{"formula": "PbMgSSe", "sg": "R3m", "xc": "DFT-r2SCAN", "volume per atom [Å3/atom]": 23.4}